Crystal & Case & Functional & Remark & Result \\
\hline
an isolated pair of neutral Br and Pb atoms & lowest electronic state found, relative to the separate atoms & scalar-relativistic ωB97M-V & not checked against measurements & V(r = 0.8 Å) 656.2 eV; V(r = 0.9 Å) 405.2 eV; V(r = 1 Å) 254.5 eV \\
pair of neutral Mn and Nb atoms in vacuum & most stable electronic state found, E = 0 for the dissociated atoms & scalar-relativistic LDA & not checked against measurements & V(r = 0.25 Å) 10440.6 eV; V(r = 0.3 Å) 6874.2 eV; V(r = 0.35 Å) 4570.9 eV; V(r = 0.4 Å) 3176.0 eV; V(r = 0.45 Å) 2277.0 eV; V(r = 0.5 Å) 1662.4 eV \\
pair of neutral Cu and Re atoms in vacuum & most stable electronic state found, E = 0 for the dissociated atoms & scalar-relativistic r2SCAN & not checked against measurements & V(r = 0.8 Å) 420.2 eV; V(r = 0.9 Å) 246.9 eV \\
pair of neutral Cl and I atoms in vacuum & most stable electronic state found, E = 0 for the dissociated atoms & scalar-relativistic Hartree-Fock & not checked against measurements & V(r = 1.2 Å) 78.92 eV; V(r = 1.3 Å) 52.75 eV; V(r = 1.4 Å) 34.49 eV; V(r = 1.5 Å) 21.99 eV; V(r = 1.6 Å) 13.57 eV; V(r = 1.8 Å) 4.300 eV \\
pair of neutral Cr and Sr atoms in vacuum & most stable electronic state found, E = 0 for the dissociated atoms & scalar-relativistic LDA & not checked against measurements & V(r = 1.2 Å) 46.21 eV; V(r = 1.3 Å) 29.23 eV; V(r = 1.4 Å) 18.37 eV; V(r = 1.5 Å) 11.46 eV; V(r = 1.6 Å) 7.158 eV; V(r = 1.8 Å) 3.039 eV \\
an isolated pair of neutral Ga and Ir atoms & lowest electronic state found, relative to the separate atoms & scalar-relativistic PBE0 & not checked against measurements & V(r = 0.8 Å) 472.5 eV; V(r = 0.9 Å) 285.9 eV \\
pair of neutral Zn and Y atoms in vacuum & most stable electronic state found, E = 0 for the dissociated atoms & scalar-relativistic r2SCAN & not checked against measurements & V(r = 0.6 Å) 1041.2 eV; V(r = 0.7 Å) 569.5 eV; V(r = 0.8 Å) 329.0 eV; V(r = 0.9 Å) 201.0 eV; V(r = 1 Å) 127.9 eV; V(r = 1.1 Å) 83.34 eV \\
an isolated pair of neutral Fe and Hf atoms & lowest electronic state found, relative to the separate atoms & scalar-relativistic CCSD(T) & not checked against measurements & V(r = 0.3 Å) 10261.2 eV; V(r = 0.35 Å) 6806.3 eV; V(r = 0.4 Å) 4595.1 eV; V(r = 0.8 Å) 364.3 eV; V(r = 0.9 Å) 205.1 eV \\
pair of neutral Rh and Cd atoms in vacuum & most stable electronic state found, E = 0 for the dissociated atoms & scalar-relativistic ωB97M-V & not checked against measurements & V(r = 2.4 Å) -0.871 eV \\
an isolated pair of neutral Br and Rh atoms & lowest electronic state found, relative to the separate atoms & scalar-relativistic LDA & not checked against measurements & V(r = 1.5 Å) 12.39 eV; V(r = 1.6 Å) 5.758 eV; V(r = 1.8 Å) -1.057 eV; V(r = 2 Å) -3.527 eV; V(r = 2.2 Å) -4.159 eV \\
pair of neutral F and Ni atoms in vacuum & most stable electronic state found, E = 0 for the dissociated atoms & scalar-relativistic MP2 & not checked against measurements & V(r = 0.125 Å) 12020.1 eV; V(r = 0.15 Å) 8659.0 eV; V(r = 0.2 Å) 4903.0 eV; V(r = 0.25 Å) 3055.4 eV; V(r = 0.3 Å) 2051.3 eV; V(r = 0.35 Å) 1419.1 eV \\
pair of neutral Ar and Pb atoms in vacuum & most stable electronic state found, E = 0 for the dissociated atoms & scalar-relativistic CCSD(T) & not checked against measurements & V(r = 0.4 Å) 4016.6 eV; V(r = 0.45 Å) 2860.3 eV; V(r = 0.5 Å) 2092.4 eV; V(r = 0.6 Å) 1200.3 eV; V(r = 0.7 Å) 714.6 eV; V(r = 0.8 Å) 436.6 eV \\
pair of neutral Rb and Sn atoms in vacuum & most stable electronic state found, E = 0 for the dissociated atoms & scalar-relativistic MP2 & not checked against measurements & V(r = 0.9 Å) 353.5 eV; V(r = 1 Å) 226.9 eV; V(r = 1.1 Å) 150.9 eV; V(r = 1.2 Å) 103.1 eV; V(r = 1.3 Å) 71.45 eV; V(r = 1.4 Å) 49.92 eV \\
pair of neutral Cl and Ge atoms in vacuum & most stable electronic state found, E = 0 for the dissociated atoms & scalar-relativistic r2SCAN & not checked against measurements & V(r = 0.5 Å) 1068.3 eV; V(r = 0.6 Å) 582.2 eV; V(r = 0.7 Å) 333.9 eV; V(r = 0.8 Å) 205.2 eV; V(r = 0.9 Å) 132.4 eV; V(r = 1 Å) 87.05 eV \\
pair of neutral Ta and Os atoms in vacuum & most stable electronic state found, E = 0 for the dissociated atoms & scalar-relativistic Hartree-Fock & not checked against measurements; lacks spin-orbit coupling, which matters here & V(r = 1.8 Å) 3.865 eV; V(r = 2 Å) 0.886 eV \\
pair of neutral N and Nb atoms in vacuum & most stable electronic state found, E = 0 for the dissociated atoms & scalar-relativistic LDA & not checked against measurements & V(r = 1 Å) 30.30 eV; V(r = 1.1 Å) 13.59 eV; V(r = 1.2 Å) 3.676 eV; V(r = 1.3 Å) -2.166 eV; V(r = 1.4 Å) -5.499 eV; V(r = 1.5 Å) -7.218 eV \\
pair of neutral Be and Ta atoms in vacuum & most stable electronic state found, E = 0 for the dissociated atoms & scalar-relativistic ωB97M-V & not checked against measurements; lacks spin-orbit coupling, which matters here & V(r = 1.3 Å) 10.17 eV; V(r = 1.4 Å) 6.856 eV; V(r = 1.5 Å) 4.652 eV; V(r = 1.6 Å) 3.178 eV; V(r = 1.8 Å) 1.340 eV; V(r = 2 Å) 0.031 eV \\
pair of neutral Mg and Ir atoms in vacuum & most stable electronic state found, E = 0 for the dissociated atoms & scalar-relativistic MP2 & not checked against measurements; lacks spin-orbit coupling, which matters here & V(r = 0.9 Å) 170.8 eV; V(r = 1 Å) 107.7 eV; V(r = 1.1 Å) 68.06 eV; V(r = 1.2 Å) 43.44 eV; V(r = 1.3 Å) 28.09 eV; V(r = 1.4 Å) 18.05 eV \\
pair of neutral Cl and K atoms in vacuum & most stable electronic state found, E = 0 for the dissociated atoms & scalar-relativistic ωB97M-V & not checked against measurements & V(r = 1.6 Å) 8.846 eV; V(r = 1.8 Å) 2.121 eV; V(r = 2 Å) -1.539 eV; V(r = 2.2 Å) -3.375 eV \\
pair of neutral Mo and Tc atoms in vacuum & most stable electronic state found, E = 0 for the dissociated atoms & scalar-relativistic MP2 & not checked against measurements; less sure, as one determinant describes the pair poorly & V(r = 0.8 Å) 520.4 eV \\
an isolated pair of neutral Fe and Kr atoms & lowest electronic state found, relative to the separate atoms & scalar-relativistic LDA & not checked against measurements & V(r = 2 Å) 1.168 eV; V(r = 2.2 Å) 0.345 eV; V(r = 2.4 Å) 0.036 eV; V(r = 2.6 Å) -0.073 eV; V(r = 2.8 Å) -0.105 eV; V(r = 3 Å) -0.107 eV \\
an isolated pair of neutral Se and I atoms & lowest electronic state found, relative to the separate atoms & scalar-relativistic CCSD(T) & not checked against measurements & V(r = 0.8 Å) 544.5 eV; V(r = 0.9 Å) 336.8 eV; V(r = 1 Å) 215.8 eV; V(r = 1.1 Å) 142.8 eV; V(r = 1.2 Å) 96.15 eV; V(r = 1.3 Å) 64.92 eV \\
pair of neutral Tc and W atoms in vacuum & most stable electronic state found, E = 0 for the dissociated atoms & scalar-relativistic r2SCAN & not checked against measurements; r2SCAN's free Tc atom has a configuration that isn't the lowest in CCSD(T); lacks spin-orbit coupling, which matters here & V(r = 1.8 Å) -2.560 eV; V(r = 2 Å) -3.674 eV \\
single gas-phase pair of neutral Cd atoms & most stable electronic state found, E = 0 for the dissociated atoms & scalar-relativistic PBE0 & not checked against measurements & V(r = 2.4 Å) 0.988 eV; V(r = 2.6 Å) 0.430 eV; V(r = 2.8 Å) 0.161 eV; V(r = 3 Å) 0.033 eV \\
an isolated pair of neutral O and Co atoms & lowest electronic state found, relative to the separate atoms & scalar-relativistic ωB97M-V & not checked against measurements & V(r = 0.125 Å) 10452.9 eV; V(r = 0.15 Å) 7561.9 eV; V(r = 0.2 Å) 4287.7 eV; V(r = 0.25 Å) 2649.6 eV; V(r = 0.3 Å) 1758.5 eV; V(r = 0.35 Å) 1226.5 eV \\
pair of neutral Ar and Ba atoms in vacuum & most stable electronic state found, E = 0 for the dissociated atoms & scalar-relativistic ωB97M-V & not checked against measurements & V(r = 0.6 Å) 999.2 eV; V(r = 0.7 Å) 608.2 eV; V(r = 0.8 Å) 397.3 eV; V(r = 0.9 Å) 271.0 eV; V(r = 1 Å) 189.7 eV; V(r = 1.1 Å) 133.4 eV \\
an isolated pair of neutral F and Te atoms & lowest electronic state found, relative to the separate atoms & scalar-relativistic LDA & not checked against measurements & V(r = 0.2 Å) 8532.1 eV; V(r = 0.25 Å) 5249.7 eV; V(r = 0.3 Å) 3457.0 eV; V(r = 0.35 Å) 2406.6 eV; V(r = 0.4 Å) 1726.7 eV; V(r = 0.45 Å) 1251.4 eV \\
pair of neutral O and Kr atoms in vacuum & most stable electronic state found, E = 0 for the dissociated atoms & scalar-relativistic PBE0 & not checked against measurements & V(r = 0.15 Å) 9609.2 eV; V(r = 0.2 Å) 5566.4 eV; V(r = 0.25 Å) 3592.5 eV; V(r = 0.3 Å) 2382.5 eV; V(r = 0.35 Å) 1624.3 eV; V(r = 0.4 Å) 1141.2 eV \\
pair of neutral Ni and Pt atoms in vacuum & most stable electronic state found, E = 0 for the dissociated atoms & scalar-relativistic r2SCAN & not checked against measurements; lacks spin-orbit coupling, which matters here & V(r = 1 Å) 153.6 eV; V(r = 1.1 Å) 93.80 eV; V(r = 1.2 Å) 57.19 eV; V(r = 1.3 Å) 34.42 eV; V(r = 1.4 Å) 20.08 eV; V(r = 1.5 Å) 10.96 eV \\
pair of neutral Cs and La atoms in vacuum & most stable electronic state found, E = 0 for the dissociated atoms & scalar-relativistic PBE0 & not checked against measurements & V(r = 0.8 Å) 803.3 eV; V(r = 0.9 Å) 518.2 eV; V(r = 1 Å) 346.4 eV; V(r = 1.1 Å) 241.0 eV; V(r = 1.2 Å) 172.0 eV; V(r = 1.3 Å) 124.4 eV \\
pair of neutral Mn and Hg atoms in vacuum & most stable electronic state found, E = 0 for the dissociated atoms & scalar-relativistic ωB97M-V & not checked against measurements & V(r = 0.7 Å) 764.1 eV; V(r = 0.8 Å) 445.5 eV; V(r = 0.9 Å) 272.2 eV; V(r = 1 Å) 172.6 eV; V(r = 1.1 Å) 113.1 eV; V(r = 1.2 Å) 76.44 eV \\
pair of neutral Si and Tc atoms in vacuum & most stable electronic state found, E = 0 for the dissociated atoms & scalar-relativistic LDA & not checked against measurements & V(r = 1.8 Å) -3.576 eV; V(r = 2 Å) -5.059 eV \\